First-principles data

compound	symmetry	system	theory	remark	result
adsorbed SiH on the Ru/Si-terminated (110) surface of CsCl-type RuSi	-	A = 0.97 nm²	rev-vdW-DF2	not checked against measurements; at best metastable in rev-vdW-DF2	integral formation energy per adsorbate at 9.3 nm⁻², SiH$_{4}$(g)/H$_{2}$(g) references -0.58 eV
amorphous In-Zn-O with In:Zn = 1:1	-	Zn atom (bonded to 4 O; 3.79 Å from the defect) at an O vacancy (charge 0; the missing O was bonded to 2 In and 1 Zn; nearest metals In at 1.7 Å, Zn at 2.0 Å, In at 2.2 Å, In at 3.1 Å and Zn at 3.8 Å)	HSE06 on r2SCAN geometries	such values missed their lab check; a learned potential made the glass	⁶⁷Zn NQCC (C_Q) 20.2 MHz
gaseous MoCl2Br	-	name: bromodichloromolybdenum	PBE0-D3(BJ)//ωB97X-D3(BJ)	not checked against measurements	vertical ionization energy 9.04 eV; IE_ad 8.85 eV; E(neutral) − E(anion) with both at the neutral equilibrium geometry 1.85 eV; adiabatic electron affinity EA_ad 2.48 eV; vertical detachment energy (VDE) of the anion 3.10 eV
Si adatom on Rh-terminated Pnma Rh2Si(100)	-	bulk-terminated, minimum-surface-energy termination	RPBE + transition-state theory with r2SCAN vibrations	the same calculation in r2SCAN missed its lab check on pure metals' adatoms	log10[D$_{d}$ (cm²/s)] along [010] at T = 300 °C -10.3; log10 of the surface mass-transport diffusivity δD (cm³/s) at 100 °C along [010], stoichiometric crystal -41.4; log10 of the surface mass-transport diffusivity δD (cm³/s) at 300 °C along [010], stoichiometric crystal -30.0; log10 of the surface mass-transport diffusivity δD (cm³/s) at 400 °C along [010], stoichiometric crystal -26.8
H loss from adsorbed MoO$_{2}$(NH$_{2}$) to give MoO$_{2}$(NH)* and H* on β-Mo$_{2}$N(001) with Mo/N termination	-	-	rev-vdW-DF2	this method puts whole depositions too far uphill	reaction energy for separately adsorbed reactants and products 0.13 eV
zinc blende SiGe	-	diffusion of interstitial Mg, an ordered alloy, path: the lowest for long-range travel, charge +2	r2SCAN	not checked against measurements	migration barrier 0.94 eV; migration volume ΔV$_{m}$ = ∂E$_{m}$/∂P 5.1 Å3; slope of migration energy vs. tensile biaxial strain in the (001) plane -35 meV/%; lowest (signed) strain coefficient of the migration energy among orientations, under uniaxial tension along [110] -38 meV/%; (∂E$_{m}$/∂ε)_max over orientations, uniaxial stress along [110], tension positive 4 meV/%
cubic Y2O3	Ia-3	In on Y's site, on the 8a site with 6 O neighbours at a mean 2.28 Å, with the pure elements as reservoirs	r2SCAN with HSE06 band edges	not checked against measurements	defect formation enthalpy with the Fermi energy at midgap 5.34 eV; energetically most favorable charge state, Fermi level halfway between VBM and CBM 0.00 e
NiAl	Pm-3m	Cu on Al's site	r2SCAN	-	Cu Bader charge -0.11 e; local magnetic moment on Cu 0.0 μB; V$_{rel}$ -1.9 Å3; shortest copper-nickel distance 2.51 Å; shortest copper-aluminum distance 2.82 Å
bare (-111)-oriented monoclinic HfO$_{2}$ surface	-	one impact of a neutral 50 eV Ar atom, normal incidence, impact parameters 0.80 Å to O (1.2 Å deep) and 1.59 Å to Hf (1.2 Å deep), slab at 0 K, depth measured from the topmost host atom, positive inward	r2SCAN molecular dynamics	one trajectory, not a mean	kinetic energy of the substrate at t = 25.2 fs 11.88 eV; kinetic energy of the substrate at t = 30.4 fs 18.48 eV; kinetic energy of the substrate at t = 79.3 fs 18.65 eV; kinetic energy of the substrate at t = 173.9 fs 18.66 eV; kinetic energy of the substrate at t = 244.6 fs 16.40 eV; kinetic energy of the substrate at t = 384.7 fs 14.80 eV
solid Ni(C14H23)2 (C14H23 has SMILES CC(C)c1cc(C(C)C)c(C(C)C)[cH-]1)	-	molecular solid, space group: P-1, formula units per primitive cell: 1	r2SCAN+rVV10//rev-vdW-DF2	the same calculation in rev-vdW-DF2 missed its lab check on differences between like compounds	E$_{sub}$ (no ZPE or thermal corrections) 151.9 kJ mol⁻¹; sublimation enthalpy ΔH$_{sub}$ at 298 K 148.9 kJ mol⁻¹
a single Ru adatom on Rh(111) with a quarter monolayer of I	-	-	RPBE	not checked against measurements; the adatom is metastable, as it's lower once it enters or rearranges the surface; functionals disagree on its spin; the added element's arrangement is assumed	lowest hopping diffusion barrier 0.382 eV
La–Au pair (neutral atoms, isolated)	-	most stable electronic state found, plus sign indicates excess positive charge on the Au side	scalar-relativistic r2SCAN	-	electric dipole moment at an internuclear distance of 0.4 Å -3.37 D; electric dipole moment at an internuclear distance of 0.45 Å -2.72 D; electric dipole moment at an internuclear distance of 0.5 Å -3.22 D; electric dipole moment at an internuclear distance of 0.6 Å -2.19 D; electric dipole moment at an internuclear distance of 0.7 Å -1.55 D; electric dipole moment at an internuclear distance of 0.8 Å 2.56 D
polar orthorhombic Hf$_{0.5}$Zr$_{0.5}$O$_{2}$ (space group 29) with cation-site Ca at 9.38% and compensating O vacancies on 4.69% of the O sublattice	-	at zero stress, single quasirandom Zr$_{15}$Hf$_{14}$Ca$_{3}$O$_{61}$ supercell without domain walls, tensor axes: 1 long axis, 3 along P (P = 0 in fluorite)	PBEsol	not checked against measurements; a more distorted form of the stress-free polar phase is lower	stress-form piezoelectric constant (e33) -0.68 C m⁻²; stress-form piezoelectric constant (e31) 0.83 C m⁻²; stress-form piezoelectric constant (e32) -1.52 C m⁻²; stress-form piezoelectric constant (e15) 0.18 C m⁻²; stress-form piezoelectric constant (e24) 0.69 C m⁻²
bare amorphous InGaZnO4	-	surface Zn atom (bonded to 3 O, and to Cl of the adsorbate; 1.6 Å below the adsorbate-free surface's top heavy atom; one of 2 alike) beside reacted MoO2Cl2 (split into ClMoO2 (on Ga and O) and Cl (on Zn)), coverage 0.86 per nm²	r2SCAN ΔSCF on r2SCAN+rVV10 geometries	its lab check passed, but had no case like this; one small patch, and a learned potential made the glass; other products may be lower	Zn 2p3/2 binding energy shift relative to the substrate peak 0.23 eV; Zn 2p3/2 core-level shift excluding final-state screening, relative to the same line of the substrate 0.10 eV; final-state term of ΔE$_{B}$(Zn 2p3/2) relative to the substrate peak 0.13 eV
an extra O atom in amorphous Ta75Si25	-	mean over cells, at the most stable site	r2SCAN	a learned potential made the glass	distance from O to the nearest host atom 2.10 Å; coordination number of O 5.3
Mo$_{3}$Si	Pm-3n	O at a vacancy trap on the Mo sublattice, O coordinated by 1 Si and 2 Mo, vacancy formation energy included, O referenced to O$_{2}$ gas and removed Mo to elemental Mo	r2SCAN+rVV10 on rescaled r2SCAN geometries	not checked against measurements	energy of solution ΔE$_{sol}$ (ZPE not included) 0.68 eV; impurity solution energy after r2SCAN zero-point correction 0.70 eV